DFT results

Task: estimate the OFR2 result for NiSe [R-3m].
Answer: near-Fermi-level density of states (DOS, window half-width ≈ 0.2 eV) 0.756 states/eV per atom and average Fermi velocity 4.061 10⁵ m/s

Q: What does PET-OMat-S (machine-learned potential) give for La3In2Ga2 [C2/m]?
A: The E_form is -0.57 eV/atom.

Task: estimate the HSE result for the InGa2AlS6(001) surface [C2/c] (9.3-Å-thick slab).
Answer: computed lowest direct bandgap 2.650 eV

Task: estimate the HSEsol result for Y5Ag [P4/mmm].
Answer: near-Fermi-level density of states (DOS, window half-width ≈ 0.4 eV) 1.199 states/eV per atom

Task: estimate the DFT-LDA result for the (001) surface of AgCuAu2Sn2 [Immm] (20.3 Å film).
Answer: electron work function 4.80 eV

Q: What does MS-PBEl give for substitutional P on the O site (site 1 of 5) in Ba2TiSnO6 [Pmm2] (substitution level 1/24)?
A: The total magnetic moment per cell is 1 μB and the largest atomic spin magnetic moment is 0.342 μB.

Q: What does r²SCAN give for Sc2HfCu [P4/mmm]?
A: The near-Fermi-level density of states (DOS, window half-width ≈ 0.2 eV) is 1.050 states/eV per atom and the average Fermi velocity is 2.684 10⁵ m/s.

Q: What does PET-MAD-S 1.6 (machine-learned potential) give for substitutional Cd on the Ag site in SrLa2Ag2Al7 [C2/m] (substitution level 1/6)?
A: The energy of substitution is 0.30 eV.

Q: What does r2SCAN+rVV10 give for neutral Ni on the Ag site (site 7 of 8) in NiAg8In5 [Pm] (28-atom supercell)?
A: The near-Fermi-level density of states (DOS, window half-width ≈ 0.4 eV) is 0.365 states/eV per atom.

Task: estimate the r²SCAN result for substitutional Ir on the Ta site (site 2 of 2) in SrTa4O11 [P6322] (substitution level 1/8).
Answer: total magnetic moment per cell 2 μB and largest atomic spin magnetic moment 0.933 μB

Q: What does HISS give for Ga3Al3As2Sb4 [P3m1]?
A: The computed largest eigenvalue gap in the neighborhood of the Fermi level is 0.443 eV and the computed occupied-unoccupied gap is 0.443 eV.

Q: What does r2SCAN+D3(BJ) give for Cl substituting for S (next to 1 Hf and 2 Ta) in HfTa2Pt2S10 [P-1] (1 in 20)?
A: The lattice parameter along the a axis is 3.500 Å, the b-axis lattice constant is 6.747 Å, the lattice parameter c is 13.23 Å, the average bond length at the dopant site (3 nearest neighbors) is 2.676 Å and the relative change in mean atomic volume is 0.084 %.

Task: estimate the GGA-PBEsol result for CoCuSn2 [P-6m2].
Answer: near-Fermi-level density of states (DOS, window half-width ≈ 0.2 eV) 0.727 states/eV per atom, Voigt–Reuss–Hill shear modulus 47.75 GPa, Young's modulus (Voigt–Reuss–Hill average) 125.9 GPa, elastic constant C11 160.5 GPa, elastic constant C12 96.02 GPa and elastic constant C13 86.75 GPa

Q: What does r2SCAN+D3(BJ) give for an isolated sheet of CrTe2I [C2/m] (1-layer-thick film) (remark: doubtful)?
A: The electron effective mass m* is 0.93 m₀.

Q: What does r²SCAN give for substitutional Au on the Pt site (11-fold site) in LaPt6Ge3Si [P-6m2] (substitution level 1/18)?
A: The near-Fermi-level density of states (DOS, window half-width ≈ 0.4 eV) is 0.386 states/eV per atom.

Q: What does r²SCAN give for BaCuSi2O6 [I4/mmm]?
A: The largest atomic spin magnetic moment is 0.680 μB.